Computed values

Within DFT-PBEsol, the band of the symmetric Si-Cl stretch of Cl bonded to Si (one mode per cell) at the reacting site after the step O-H* + SiHCl3 → O-SiHCl2* + HCl on a-SiO2 with 4.1 surface OH sites per nm² (supercell cross-section 1.5 nm²) (remark: not checked against measurements; one small patch, and a learned potential made the glass; the product may have lower forms; less sure, as it couples to atoms that were held; rough, from few k-points) is found to have an infrared intensity (per cell, summed over both in-plane directions) of 93 km/mol.
The band of the symmetric B-Cl stretch of Cl bonded to B (mixed with the Si-B stretch of B bonded to two Cl and Si; the higher in wavenumber of 2 such; one mode per cell) at the reacting site after the step BCl3(g) → BCl2* + Cl* (at two bonded surface atoms (bare Si and bare Si)) on otherwise hydrogen-terminated Si(110) surface (supercell cross-section 1.3 nm²) was studied in DFT-PBEsol (remark: not checked against measurements; the product may have lower forms), where its infrared intensity (per cell, field normal to the surface) equals 50 km/mol.
The band of the wag of NH2 bonded to Si (mixed with the motion of the slab's own bonds; 6 modes per cell) on β-Si3N4(10-10) with 4.5 NH2 and 4.5 NH per nm² (1.3 nm² cell) was studied in rev-vdW-DF2 (remark: not checked against measurements; less sure, as it couples to atoms that were held), where its infrared intensity (per cell, field normal to the surface) equals 180 km/mol.